{"formula": "AB-type Ru-on-Ru(0001) thermal ALD (A = Ru(acac)3, B = (CH3)2NNH2)", "case": "doses: 10 Pa for 2 s then 100 Pa for 10 s, with 5 s purges, acac: acetylacetonate", "xc": "a mean-field microkinetic model on RPBE//rev-vdW-DF2 (worse than guessing on published processes)", "remark": "this model missed its lab check; the model has no sink for the precursor's carbon, so any that stays limits growth; no growth of Ru, with solid C favoured; that may be false, as this functional puts deposition too far uphill", "net Ru gain per ALD cycle at a substrate temperature of 100 °C [atoms/nm²]": 0.00, "net Ru gain per ALD cycle at a substrate temperature of 200 °C [atoms/nm²]": 0.00}
{"formula": "thermal ALD growth of RuSi by successive exposure of Ru/Si-terminated CsCl-type RuSi(110) to Ru(CO)5, SiH4 and finally H2", "case": "doses: 10 Pa for 2 s then 100 Pa for 10 s then 100 Pa for 10 s, with 5 s purges", "xc": "a mean-field microkinetic model on RPBE//rev-vdW-DF2 (worse than guessing on published processes)", "remark": "this model missed its lab check; growth from the precursor alone may be false; the model has no sink for the precursor's carbon, so any that stays limits growth; unlimited, CVD-like growth from an endless supply of gas, off the film's composition, with solid SiC favoured", "net Ru gain per ALD cycle at a substrate temperature of 100 °C [atoms/nm²]": 3.8, "net Si gain per ALD cycle at a substrate temperature of 100 °C [atoms/nm²]": 5.7}